Crystal, Space group, Method, Result
Li2Pd(OH)6·2H2O, P2_1/c, r2SCAN+rVV10, heat of formation -1.2 eV atom⁻¹
LaCo5, Imma, DFT (r2SCAN), La 5d partial density of states at the Fermi level per eV per La atom 0.39; La 4f partial density of states at the Fermi level per eV per La atom 0.081; Co 3d partial density of states at the Fermi level per eV per Co atom 0.73
Nb2V3Pt, P6_3/mmc, DFT (r2SCAN), real permittivity ε′ at 633 nm 1.3; ε_2 at 633 nm 32
BaCa(OH)2Cl2, P3m1, DFT (r2SCAN), m_e* 0.45 m₀
Ca2Ir3PtSi4, P-4m2, DFT (r2SCAN), mean Ca Bader volume 12.4 Å³; mean Ir Bader volume 25.1 Å³; mean Pt Bader volume 22.1 Å³; mean Si Bader volume 11.5 Å³
In2AlN3, Cmc2_1, DFT (r2SCAN), heat of formation -0.6 eV atom⁻¹
C40 HfSn2, -, DFT (r2SCAN), resistivity–mean free path product along the worst axis 19.8 ×10⁻¹⁶ Ω m²
Ti3MoC4, I4/mmm, DFT (r2SCAN), reflectivity (450 nm) 48 %; reflectivity (550 nm) 42 %; reflectivity (633 nm) 40 %; reflectivity (650 nm) 40 %
C11H15ClN2O2, P21/m, r2SCAN+rVV10, m_e* 7.10 m₀
SrZnF6, P-1, DFT (r2SCAN), volume magnetization μ_0M 0.22 T
La6NiAs2, P-62m, r2SCAN+rVV10, average Bader charge of La 0.87 e; average Bader charge of Ni -1.63 e; average Bader charge of As -1.78 e
SrPuCl4, C2/c, r2SCAN+U, V_zz(Sr) 2.83 ×10²¹ V/m²; quadrupole asymmetry parameter for strontium 0.24; Sr quadrupolar coupling constant C_Q (absolute value) 20.9 MHz; position of the highest-frequency peak in the strontium NQR spectrum 3.46 MHz